Cl-doped wurtzite CdS (P6₃mc) with 6.25% of the S sites replaced by Cl (1.2×10²¹ cm⁻³), neutral dopants in a periodic supercell, lattice constants fixed at the undoped r2SCAN+rVV10 values, without SOC by r²SCAN (remark: the same calculation in HSE06 missed its lab check) => shift of the absorption onset to higher energy on filling the rigid bands of the undoped host with as many electrons 1.576 eV, optical effective mass of the undoped host in the rigid-band approximation at the same electron concentration 0.508 m_e, rigid-band unscreened plasma energy of the pristine host at equal electron density 1.84 eV
a-InGaZnO₄ obtained at a quenching rate of 270 K ps⁻¹, O atom (neighbours Ga at 1.83 Å (which has 3 O), In at 2.05 Å (4 O), In at 2.15 Å (6 O); 3.7 Å from the defect) at an O vacancy holding one H (charge 0; as H on metal; the missing O was bonded to 2 In and 1 Ga; nearest metals In at 2.0 Å, In at 2.1 Å, Ga at 2.2 Å, Ga at 3.4 Å and In at 3.5 Å) by LAK on r2SCAN geometries (remark: a learned potential made the glass; the structure isn't a minimum in HSE06; this form is never the stable one in HSE06) => s-orbital spin population in the atom's PAW sphere 0.006 electrons, spin-up minus spin-down p occupancy of the atom's PAW sphere 0.081 electrons
Ga-for-Ti substitution in amorphous Ti₃₅Al₁₅N₅₀, site-averaged by PBEsol on r2SCAN geometries (remark: not checked against measurements; a learned potential made the glass; some hops don't start from their lowest state; only 2 sites gave a value; sites were chosen for an easy hop of the host's atom) => vacancy exchange barrier with a neighboring Ti vacancy 0.39 eV
fluorinated bixbyite Y2O3(111), with 3.1 F per nm², reaction Y* + 3 F* + 2 SiI4(g) → Y vacancy + YFI2(g) + 2 SiFI3(g) at a top Y atom (originally bonded to 3 O and 3 F), 1.94 nm² cell by HSE06-D3(BJ)//r2SCAN+rVV10 (remark: r2SCAN+rVV10 missed its lab check on which materials etch) => overall reaction energy per atom removed 7.72 eV